Simulation summary

Compound & System & Functional & Remark & H(298 K) − ΣH(free reactants, 298 K) [kJ/mol] \\
\hline
the reactant complex of the gas-phase protolysis WO2(OH)Cl + H2O → WO2(OH)2 + HCl & singlet & r²SCAN-D4//ωB97X-D3(BJ) & not checked against measurements & -43.4 \\
precursor complex for the gas-phase NiCl₂ + SiHCl → Ni(SiHCl₂)Cl insertion & multiplicity = 3 & r²SCAN-D4//ωB97X-D3(BJ) & not checked against measurements & -119.7 \\
reactant complex of the gas-phase abstraction Ir(EtCp)(CO)2 + OH → Ir(cyclo[C(CHCH3)CHCHCHCH])(CO)2 + H2O & calculated as a doublet & ωB97M-V//ωB97X-D3(BJ) & not checked against measurements & -64.7 \\
product-side complex on the gas-phase silylation pathway from InCl₃ + Si₂Cl₆ to In(SiCl₃)Cl₂ + SiCl₄ & spin singlet & r²SCAN-D4//ωB97X-D3(BJ) & not checked against measurements & -48.7 \\
product complex of the gas-phase ligand exchange Rh(acac)(cod) + SiH2I2 → Rh(cod)I + SiH2IOC(CH3)(CHC(CH3)(O)) & singlet; acac: acetylacetonate, cod: 1,5-cyclooctadiene & r²SCAN-D4//ωB97X-D3(BJ) & not checked against measurements & -79.7 \\
product complex for the gas-phase ligand-exchange reaction SiHBr₃ + AlH₃ → SiH₂Br₂ + AlH₂Br & spin singlet & PBE0-D3(BJ)//ωB97X-D3(BJ) & not checked against measurements & -114.5 \\
the reactant complex of the gas-phase ligand exchange CuI + SiCl4 → CuCl + SiCl3I & singlet & PW6B95-D3(BJ)//ωB97X-D3(BJ) & not checked against measurements & -64.3 \\
intermediate of the gas-phase ligand exchange Ir(Me-amd)(CO)2 + Si2H6 → IrH(CO)2 + CH3NC(CH3)N(CH3)SiH2SiH3 & singlet, whose only reacting bonds are the old Ir-N and the new Ir-H; Me-amd: N,N'-dimethylacetamidinate & ωB97M-V//ωB97X-D3(BJ) & not checked against measurements & -73.9 \\
reactant complex of the gas-phase ligand exchange ScCp2Cl + Al(CH3)3 → Sc(CH3)CpCl + Al(CH3)2Cp & spin singlet & r²SCAN-D4//ωB97X-D3(BJ) & not checked against measurements & -112.9 \\
reactant-side complex (gas-phase oxidative addition, MoCl₄ + H₂S → MoH(SH)Cl₄) & multiplicity = 3 & ωB97M-V//ωB97X-D3(BJ) & not checked against measurements & -46.8 \\
reactant complex of the gas-phase ligand exchange Ti(N(CH3)2)4 + AlI3 → Ti(N(CH3)2)3I + Al(N(CH3)2)I2 & spin singlet & r²SCAN-D4//ωB97X-D3(BJ) & not checked against measurements & -162.2 \\
entrance-channel complex of the gas-phase Al(C₂H₅)₃ + F → Al(C₂H₄)(C₂H₅)₂ + HF abstraction & calculated as a doublet & PW6B95-D3(BJ)//ωB97X-D3(BJ) & not checked against measurements & -396.1 \\